Simulation summary

orthorhombic TlO4Cl (Pnma), (001) surface, 11.2 Å film by HSEsol+SOC (remark: doubtful: it includes the strain energy of another functional's geometry) => surface energy 0.08 J/m²
Th2Pd2In (#127), (100)-oriented surface, 15.6 Å thin film by BEEF-vdW (remark: doubtful: it includes the strain energy of another functional's geometry) => surface energy 1.48 J/m²
Ta4W (#87), (100)-oriented surface, 3.6 Å thin film by PET-OMat-S (machine-learned potential) => surface energy 2.83 J/m²
Nb3Pd (#65), (010)-oriented surface, 6.6 Å thin film by HSE12s (remark: doubtful: it includes the strain energy of another functional's geometry) => surface energy 2.36 J/m²
SrMgAgSn2 (#119), (100)-oriented surface, 6.9 Å thin film by r2SCAN meta-GGA => surface energy 0.85 J/m²
SrMg5In6 (#65), (010)-oriented surface, 7.1 Å thin film by PET-OMat-S (machine-learned potential) => surface energy 0.56 J/m²
SrIn2I4 (#12), (100)-oriented surface, 18.2 Å thin film by PBEsol+D3(BJ) (remark: doubtful: it includes the strain energy of another functional's geometry) => surface energy 0.15 J/m²
BaIrAs2 (Cmcm), (001) surface, 4.5 Å film by r2SCAN meta-GGA => surface energy 0.57 J/m²
α-PbO2-type magnesium fluoride, (010)-oriented surface, 5.6 Å thin film by r2SCAN meta-GGA => surface energy 0.89 J/m²
Al5S8 (#216), (001)-oriented surface, 14.7 Å thin film by r2SCAN meta-GGA => surface energy 0.18 J/m²
Ta4WMo (#123), (110)-oriented surface, 9.1 Å thin film by DFT-LDA (remark: doubtful: it includes the strain energy of another functional's geometry) => surface energy 2.90 J/m²
TaCu (#129), (100)-oriented surface, 11.1 Å thin film by r2SCAN meta-GGA => surface energy 2.51 J/m²